Crystal, Space group, Method, Result
(10-11) rhombohedral Co3Se8 surface, No. 148, "learned potential, on a structure that it relaxed and DFT didn't", MLIP adsorption energy E_ads of H at the MLIP-relaxed geometry -0.22 eV; MLIP adsorption energy E_ads of S at the MLIP-relaxed geometry 0.00 eV; hydrogen adsorption energy minus sulfur adsorption energy with structures relaxed and evaluated by a machine-learning potential -0.22 eV
(001) tetragonal Fe2Si2Zr surface, No. 139, "learned potential, on a structure that it relaxed and DFT didn't", MLIP adsorption energy E_ads of H at the MLIP-relaxed geometry -0.68 eV; MLIP adsorption energy E_ads of N at the MLIP-relaxed geometry -1.16 eV; hydrogen adsorption energy minus nitrogen adsorption energy with structures relaxed and evaluated by a machine-learning potential 0.48 eV
(0001) trigonal Cu2P2Zr surface, No. 164, "learned potential, on a structure that it relaxed and DFT didn't", "MLIP adsorption energy E_ads of H at the MLIP-relaxed geometry 0.73 eV; adsorption energy E_ads of OH (structure optimized and energy computed with a machine-learning interatomic potential) 1.16 eV; hydrogen adsorption energy minus OH adsorption energy, relaxed and evaluated with a machine-learning interatomic potential -0.44 eV"
(112) tetragonal CoFeGa2 surface, No. 139, "PET-MAD, on a structure that it relaxed and DFT didn't", MLIP adsorption energy E_ads of H at the MLIP-relaxed geometry -0.68 eV; MLIP adsorption energy E_ads of S at the MLIP-relaxed geometry -1.90 eV; hydrogen adsorption energy minus sulfur adsorption energy with structures relaxed and evaluated by a machine-learning potential 1.22 eV
(101) monoclinic S2Te2Ti5 surface, No. 12, "learned potential, on a structure that it relaxed and DFT didn't", MLIP adsorption energy E_ads of H at the MLIP-relaxed geometry -0.45 eV; MLIP adsorption energy E_ads of S at the MLIP-relaxed geometry -1.33 eV; hydrogen adsorption energy minus sulfur adsorption energy with structures relaxed and evaluated by a machine-learning potential 0.88 eV
(112) tetragonal CuGe2Zr surface, No. 129, "learned potential, on a structure that it relaxed and DFT didn't", MLIP adsorption energy E_ads of H at the MLIP-relaxed geometry -0.59 eV
(110) C15b Laves phase Cu4MgSn surface, -, "learned potential, on a structure that it relaxed and DFT didn't", "MLIP adsorption energy E_ads of H at the MLIP-relaxed geometry -0.23 eV; adsorption energy E_ads of CH3 (structure optimized and energy computed with a machine-learning interatomic potential) 0.76 eV; hydrogen adsorption energy minus CH3 adsorption energy, relaxed and evaluated with a machine-learning interatomic potential -0.99 eV"
(01-12) rhombohedral InNiSn surface, No. 166, "PET-MAD, on a structure that it relaxed and DFT didn't", "MLIP adsorption energy E_ads of H at the MLIP-relaxed geometry -0.25 eV; adsorption energy E_ads of CO (structure optimized and energy computed with a machine-learning interatomic potential) -1.21 eV; hydrogen adsorption energy minus CO adsorption energy, relaxed and evaluated with a machine-learning interatomic potential 0.96 eV"
(103) tetragonal As2ErNi2 surface, No. 139, "learned potential, on a structure that it relaxed and DFT didn't", "MLIP adsorption energy E_ads of H at the MLIP-relaxed geometry 0.36 eV; adsorption energy E_ads of CH3 (structure optimized and energy computed with a machine-learning interatomic potential) 0.86 eV; hydrogen adsorption energy minus CH3 adsorption energy, relaxed and evaluated with a machine-learning interatomic potential -0.50 eV"
(0001) trigonal C2Nb3S2 surface, No. 164, "PET-MAD, on a structure that it relaxed and DFT didn't", MLIP adsorption energy E_ads of H at the MLIP-relaxed geometry 0.40 eV
(11-21) hexagonal InNdNi surface, No. 189, "learned potential, on a structure that it relaxed and DFT didn't", MLIP adsorption energy E_ads of H at the MLIP-relaxed geometry -0.74 eV; MLIP adsorption energy E_ads of N at the MLIP-relaxed geometry -0.86 eV; hydrogen adsorption energy minus nitrogen adsorption energy with structures relaxed and evaluated by a machine-learning potential 0.12 eV
(001) orthorhombic GaNd2Ni2 surface, No. 71, "learned potential, on a structure that it relaxed and DFT didn't", "MLIP adsorption energy E_ads of H at the MLIP-relaxed geometry -0.45 eV; adsorption energy E_ads of CH3 (structure optimized and energy computed with a machine-learning interatomic potential) 0.13 eV; hydrogen adsorption energy minus CH3 adsorption energy, relaxed and evaluated with a machine-learning interatomic potential -0.58 eV"